formula; space group; method; heat of formation [eV per atom]
In₂Al₂S₃Se; Pm, #6; PBEsol; -0.64